Simulation summary

antipolar orthorhombic (Pbca) Hf0.5Zr0.5O2 with Sr on 3.12% of the cation sites and compensating vacancies on 1.56% of the O sites, clamped to the polar phase's (001) plane at +2% biaxial strain, in its own lowest orientation, one quasi-random Zr16Hf15SrO63 cell by r²SCAN+rVV10 -> effective coordination number of Sr 6.3, mean bond length of Sr 2.483 Å, effective coordination number of Hf 6.7, mean bond length of Hf 2.138 Å, effective coordination number of Zr 6.7, mean bond length of Zr 2.157 Å
m-phase HfO2 (P21/c) containing strontium at 3.12% and tungsten at 3.12% of all cations, fully relaxed Hf30SrWO64 supercell, one special quasi-random structure by r²SCAN+rVV10 -> effective coordination number of Sr 6.8, mean bond length of Sr 2.363 Å, effective coordination number of Hf 6.7, mean bond length of Hf 2.126 Å, effective coordination number of W 6.3, mean bond length of W 1.975 Å
(Sr,Nb)-codoped Hf0.5Zr0.5O2 in the non-polar Pbcn phase, with Sr on 6.25% and Nb on 12.5% of cation sites, fully relaxed Hf13Zr13Nb4Sr2O64 supercell, one special quasi-random structure by r²SCAN+rVV10 -> effective coordination number of Sr 7.0, mean bond length of Sr 2.449 Å, effective coordination number of O 2.8, mean bond length of O 2.080 Å